Calculated properties

Task: estimate the r2SCAN meta-GGA result for the (101) face of melilite-type Ge2MgO7Sr2.
Answer: ionization potential (IP) 5.64 eV

Task: estimate the r2SCAN meta-GGA result for the (102) face of Cd2HgMgS4 (I-42m, #121).
Answer: ionization potential (IP) 6.27 eV

Task: estimate the r²SCAN+rVV10 result for the (110) surface of Ag2ZnBr2Cl2 (Pmn21).
Answer: ionization potential (IP) 7.04 eV

Task: estimate the r2SCAN meta-GGA result for the (100) face of inverse perovskite GeOSr3 (Pnma, #62).
Answer: ionization potential (IP) 1.88 eV